Calculated properties

At the transition-state theory on rev-vdW-DF2//r2SCAN+rVV10 (no better than guessing on published processes) level, the initial uptake of Mo(C6H6)2 after the inhibitor acetic acid (100 Pa; a full layer wherever it stays) on bare W(110) against amorphous Si3N4 having 4.3 NH2 and 4.3 NH sites per nm² (precursor partial pressure 10 Pa) (remark: this method missed its lab check on sticking probabilities; first steps on ideal surfaces, not a film's selectivity; one patch of a glass that a learned potential made; the slab has a lower form; this approach missed its lab check on selectivity; uptake on Si3N4 is rough; uptake on W(110) is rough) shows a log10 of the W(110)/Si3N4 uptake rate ratio at 250 °C of -10.6 and a log10 of the W(110)/Si3N4 uptake rate ratio at 350 °C of -9.4.